1. β-Si3N4(0001) with 6.0 NH2 and 6.0 NH per nm², surface N atom (bonded to 2 Si, and to Si of the adsorbate; 1.4 Å below the adsorbate-free surface's top heavy atom) beside the adsorbed product of the step N-H* + N-Si(SiCl3)Cl2* → (N)2Si(SiCl3)Cl* + HCl (earlier: Si2Cl6 binds at N-H and loses Cl as HCl; SiCl3 = trichlorosilyl), coverage 0.67 per nm²: r2SCAN+rVV10 (remark: the product may have lower forms) shortest bond length N-Si 1.73 Å, longest bond length N-Si 1.76 Å, bond length N-Si (to the adsorbate) 1.73 Å